DFT results

DFT-r2SCAN predicts that Mn2V5Zn3 [Pmma] has a theoretical density of 6.85 g/cm3, an energy relative to competing phases of 31 meV per atom and a N(EF) of 0.53 per eV per atom.
DFT-PBEsol predicts that Al2Co3FeHfMo [Pmm2] has a theoretical density of 9.12 g/cm3, an energy relative to competing phases of 73 meV per atom and a N(EF) of 0.46 per eV per atom.
DFT-r2SCAN predicts that TaBeB [P42mc] has a theoretical density of 11.26 g/cm3, an energy relative to competing phases of -82 meV per atom, a cohesion energy of 6.71 eV per atom and a N(EF) of 0.04 per eV per atom.
r²SCAN+rVV10 predicts that Cs8IIn11 [R-3c] has a theoretical density of 4.65 g/cm3, an energy relative to competing phases of 12 meV per atom and a cohesion energy of 2.29 eV per atom.
r²SCAN+rVV10 predicts that manganese disulfide [I-42d] has a theoretical density of 3.10 g/cm3, an energy relative to competing phases of 409 meV per atom, a cohesion energy of 3.60 eV per atom and a N(EF) of 0.39 per eV per atom. In the lab, MnS2 (hauerite, Pa-3) shows a density of 3.46 g/cm³ (from specific gravity).
r²SCAN+rVV10 predicts that Bi3LaO6 [I-42m] has a theoretical density of 8.07 g/cm3, an energy relative to competing phases of 15 meV per atom and a cohesion energy of 4.86 eV per atom.
DFT-r2SCAN predicts that chromium(II) sulfide [C2/c] has a theoretical density of 4.18 g/cm3, an energy relative to competing phases of 18 meV per atom and a cohesion energy of 4.10 eV per atom. As measured, it has a density of 4.14 g/cm³ (monoclinic). As measured, CrS (phase not stated) has a cohesive energy of 824 kJ/mol (heats of formation).
DFT-r2SCAN gives SrCr3Si [Pmma] a theoretical density of 4.79 g/cm3, an energy relative to competing phases of 48 meV per atom, a cohesion energy of 3.56 eV per atom and a N(EF) of 0.13 per eV per atom.
DFT-r2SCAN predicts that BaC3Mg2Y2 [P-1] has a theoretical density of 3.53 g/cm3, an energy relative to competing phases of 84 meV per atom, a cohesion energy of 4.81 eV per atom and a N(EF) of 0.40 per eV per atom.
BEEF-vdW predicts that AlCuLa [P-62m] has a theoretical density of 5.82 g/cm3 and a N(EF) of 0.65 per eV per atom.
r²SCAN+rVV10 gives As3ScSe6 [P-1] a theoretical density of 5.05 g/cm3, an energy relative to competing phases of 13 meV per atom and a cohesion energy of 3.54 eV per atom.
DFT-r2SCAN predicts that Mg4HfN4 [C2/c] has a theoretical density of 4.96 g/cm3, an energy relative to competing phases of 127 meV per atom and a cohesion energy of 4.73 eV per atom.
DFT-r2SCAN predicts that Ti3Mn4Al [P4/mmm] has a theoretical density of 5.75 g/cm3, an energy relative to competing phases of 38 meV per atom, a cohesion energy of 4.02 eV per atom and a N(EF) of 0.93 per eV per atom.
r²SCAN+rVV10 gives LaWO5 [Cmcm] a theoretical density of 7.29 g/cm3, an energy relative to competing phases of 133 meV per atom and a cohesion energy of 6.57 eV per atom.
r²SCAN+rVV10 predicts that AlAsO4Sn [P21] has a theoretical density of 4.60 g/cm3, an energy relative to competing phases of 156 meV per atom, a cohesion energy of 5.14 eV per atom and a N(EF) of 0.05 per eV per atom.
r²SCAN+rVV10 gives FeGeS2 [C222] a theoretical density of 3.84 g/cm3, an energy relative to competing phases of 28 meV per atom and a cohesion energy of 4.19 eV per atom.
r²SCAN+rVV10 predicts that Br2CaO6 [P-3] has a theoretical density of 3.53 g/cm3, an energy relative to competing phases of 88 meV per atom and a cohesion energy of 3.20 eV per atom.
DFT-r2SCAN gives Au3P2Y [C2/m] a theoretical density of 9.85 g/cm3, an energy relative to competing phases of 59 meV per atom, a cohesion energy of 4.14 eV per atom and a N(EF) of 0.14 per eV per atom.
r²SCAN+rVV10 gives Mg2Cr2S5 [Cmc21] a theoretical density of 3.17 g/cm3, an energy relative to competing phases of 23 meV per atom and a cohesion energy of 4.27 eV per atom.
r²SCAN+U+rVV10 predicts that CdCl2-type nickel chloride has a theoretical density of 3.60 g/cm3 and an energy relative to competing phases of -432 meV per atom. Experiment gives NiCl2 (R-3m) a density of 3.544 g/cm³.
DFT-r2SCAN gives AlNi12O26 [R-3] a theoretical density of 4.84 g/cm3, a cohesion energy of 4.40 eV per atom and a N(EF) of 0.34 per eV per atom.
DFT-r2SCAN gives O5SeSr2 [C2/m] (no spin) a theoretical density of 5.41 g/cm3 and a cohesion energy of 4.57 eV per atom.
DFT-r2SCAN gives N6ScTa3 [F-43m] a theoretical density of 9.38 g/cm3, an energy relative to competing phases of 283 meV per atom and a cohesion energy of 6.83 eV per atom.
r²SCAN+rVV10 predicts that CuAg2P [I4/mmm] has a theoretical density of 7.32 g/cm3, an energy relative to competing phases of 368 meV per atom, a cohesion energy of 3.21 eV per atom and a N(EF) of 0.40 per eV per atom.
r²SCAN+rVV10 gives AuBiO5S [P21/c] a theoretical density of 7.56 g/cm3, an energy relative to competing phases of 67 meV per atom and a cohesion energy of 4.16 eV per atom.
DFT-PBEsol gives potassium tantalate [Pm-3m] a theoretical density of 7.03 g/cm3 and an energy relative to competing phases of -79 meV per atom. Experiment gives it a density of 7.013 g/cm³ (perovskite type, X-ray cell volume).
DFT-r2SCAN gives ordered Zr0.5Ti0.5O [P-6] a theoretical density of 6.06 g/cm3, an energy relative to competing phases of 60 meV per atom, a cohesion energy of 6.83 eV per atom and a N(EF) of 0.05 per eV per atom.
r²SCAN+rVV10 gives Fe3TaSe5 [P3m1] a theoretical density of 6.52 g/cm3, an energy relative to competing phases of 138 meV per atom, a cohesion energy of 4.50 eV per atom and a N(EF) of 0.42 per eV per atom.
LAK predicts that CaCsP [P4/nmm] has a theoretical density of 3.22 g/cm3 and an energy relative to competing phases of -113 meV per atom.
r²SCAN+rVV10 predicts that LaGeP2 [P1] has a theoretical density of 4.99 g/cm3, an energy relative to competing phases of 163 meV per atom and a cohesion energy of 4.65 eV per atom.
DFT-r2SCAN gives Gd3InO6 [R-3] a theoretical density of 7.53 g/cm3, an energy relative to competing phases of 8 meV per atom and a cohesion energy of 6.40 eV per atom.
DFT-r2SCAN predicts that cristobalite-type boron arsenate has a theoretical density of 3.63 g/cm3, an energy relative to competing phases of -60 meV per atom and a cohesion energy of 5.23 eV per atom. When it is measured, the density is 3.64 g/cm³.